ferroelectric orthorhombic HfO2, magnesium–vacancy defect pair (Mg_Hf–V_O), charge +1, spin 1/2, on the O site with 3 Hf at a mean 2.10 Å, about C1 symmetry, nucleus: O with 3 Hf at 2.09 to 2.12 Å, 2.62 Å from the atom with the most spin / DD-PBE0 on HSE06 geometries (remark: this charge is never the stable one; the electron may be partly the host's own) / isotropic hyperfine parameter a for ¹⁷O: -5.18 MHz / uniaxial hyperfine constant b of the oxygen-17 nucleus (A∥ = a + 2b): -5.69 MHz / ¹⁷O quadrupole coupling constant: 1.12 MHz / Voronoi spin population of the atom: 0.030 electrons